PBE0-D3(BJ)//ωB97X-D3(BJ) run on gas-phase dissociative ionization e⁻ + Ga(EtCp)Me2 → Ga(EtCp)Me⁺ + CH3 + 2 e⁻ (remark: not checked against measurements) finished: thermochemical threshold at 0 K = 8.25 eV
r2SCAN-D4//ωB97X-D3(BJ) run on gas-phase dissociative electron attachment e⁻ + guan → (CH3)2NCNCH(CH3)2⁻ + NiPr, parent molecule: the neutral radical of the N,N'-diisopropyl-2-dimethylamidoguanidinato ligand (remark: not checked against measurements) finished: thermochemical threshold at 0 K = 2.35 eV
PBE0-D3(BJ)//ωB97X-D3(BJ) run on dissociative electron ionisation of an isolated BiBr molecule (products: Bi, Br⁺, 2 e⁻) (remark: not checked against measurements) finished: thermochemical threshold at 0 K = 14.48 eV
ωB97M-V//ωB97X-D3(BJ) run on the gas-phase dissociative electron attachment e⁻ + Zr(OEt) → Zr + OEt⁻ (remark: not checked against measurements; an atom's spin-orbit lowering may be too small) finished: thermochemical threshold at 0 K = 3.17 eV
r2SCAN-D4//ωB97X-D3(BJ) run on AsBr⁺ + O + 2e⁻ channel in electron ionization of gaseous AsOBr (remark: not checked against measurements) finished: thermochemical threshold at 0 K = 13.99 eV
PBE0-D3(BJ)//ωB97X-D3(BJ) run on gas-phase dissociative attachment (e + Rh(PF₃)₄ → PF₃ + Rh(PF₃)₃⁻) (remark: not checked against measurements) finished: thermochemical threshold at 0 K = -1.75 eV
ωB97M-V//ωB97X-D3(BJ) run on gas-phase dissociative electron attachment e⁻ + SiH2(OMe2) → SiH(OMe2)⁻ (as loosely held pieces) + H (remark: not checked against measurements) finished: thermochemical threshold at 0 K = 2.79 eV
r2SCAN-D4//ωB97X-D3(BJ) run on the gas-phase dissociative ionization e⁻ + SiH(OMe)3 → SiH(OMe)2 + OCH3⁺ (rearranged) + 2 e⁻ (remark: not checked against measurements) finished: thermochemical threshold at 0 K = 12.30 eV
r2SCAN-D4//ωB97X-D3(BJ) run on the gas-phase dissociative electron attachment e⁻ + Pb(OH)4 → Pb(OH)3 + OH⁻ (remark: not checked against measurements) finished: thermochemical threshold at 0 K = 0.63 eV
PBE0-D3(BJ)//ωB97X-D3(BJ) run on gas-phase dissociative electron attachment e⁻ + PMe2(OSiMe3) → PMe(OSiMe3)⁻ + CH3 (remark: not checked against measurements) finished: thermochemical threshold at 0 K = 2.49 eV
ωB97M-V//ωB97X-D3(BJ) run on gas-phase ion-pair formation e⁻ + Ge(OMe)2 → Ge(OMe)⁺ + OCH3⁻ + e⁻ (remark: not checked against measurements) finished: thermochemical threshold at 0 K = 8.86 eV
B2GP-PLYP-D3(BJ)//ωB97X-D3(BJ) run on gas-phase DEA reaction WH₂F₂ + e⁻ → WH₂F + F⁻ (remark: not checked against measurements; a ground state's spin is unsure) finished: thermochemical threshold at 0 K = 2.48 eV
B2GP-PLYP-D3(BJ)//ωB97X-D3(BJ) run on gas-phase dissociative electron attachment e⁻ + YCl2(NEtMe) → YCl2 + NEtMe⁻ (remark: not checked against measurements) finished: thermochemical threshold at 0 K = 3.22 eV
B2GP-PLYP-D3(BJ)//ωB97X-D3(BJ) run on the gas-phase dissociative ionization e⁻ + VO(OH)2 → VO(OH) + OH⁺ + 2 e⁻ (remark: not checked against measurements) finished: thermochemical threshold at 0 K = 17.81 eV
CCSD(T)//ωB97X-D3(BJ) run on the gas-phase ion-pair formation e⁻ + MoMeCl4 → MoCl4⁻ + CH3⁺ + e⁻ (remark: not checked against measurements; some of this molecule's thresholds have a large triples correction) finished: thermochemical threshold at 0 K = 8.02 eV
CCSD(T)//ωB97X-D3(BJ) run on gas-phase dissociative ionization e⁻ + AsH(iPr) → As(iPr) + H⁺ + 2 e⁻ (remark: not checked against measurements) finished: thermochemical threshold at 0 K = 16.50 eV
r2SCAN-D4//ωB97X-D3(BJ) run on dissociative electron ionisation of an isolated FeH molecule (products: Fe, H⁺, 2 e⁻) (remark: not checked against measurements) finished: thermochemical threshold at 0 K = 15.91 eV
r2SCAN-D4//ωB97X-D3(BJ) run on the gas-phase dissociative electron attachment e⁻ + C2H5Cl → CH3CHCl⁻ + H, parent molecule: chloroethane (remark: not checked against measurements) finished: thermochemical threshold at 0 K = 3.55 eV
CCSD(T)//ωB97X-D3(BJ) run on the gas-phase ion-pair formation e⁻ + SiCl2(NH2) → SiCl(NH2)⁺ + Cl⁻ + e⁻ (remark: not checked against measurements) finished: thermochemical threshold at 0 K = 8.12 eV
B2GP-PLYP-D3(BJ)//ωB97X-D3(BJ) run on the gas-phase dissociative ionization e⁻ + Ge(NMe2)4 → Ge(NMe2)3⁺ + NMe2 + 2 e⁻ (remark: not checked against measurements) finished: thermochemical threshold at 0 K = 8.67 eV
CCSD(T)//ωB97X-D3(BJ) run on Cl⁻ + ClO⁺ ion-pair channel of gas-phase Cl₂O under electron impact (remark: not checked against measurements) finished: thermochemical threshold at 0 K = 8.71 eV
B2GP-PLYP-D3(BJ)//ωB97X-D3(BJ) run on gas-phase ion-pair formation e⁻ + IrCp(CO)2 → IrCp(CO)⁻ + CO⁺ + e⁻ (remark: not checked against measurements) finished: thermochemical threshold at 0 K = 15.45 eV
ωB97M-V//ωB97X-D3(BJ) run on the gas-phase dissociative electron attachment e⁻ + TaCl5(CO) → TaCl5⁻ + CO (remark: not checked against measurements; far from the other functionals) finished: thermochemical threshold at 0 K = -2.37 eV
PBE0-D3(BJ)//ωB97X-D3(BJ) run on the gas-phase dissociative ionization e⁻ + MoCl2Br2 → MoClBr2⁺ + Cl + 2 e⁻ (remark: not checked against measurements) finished: thermochemical threshold at 0 K = 12.20 eV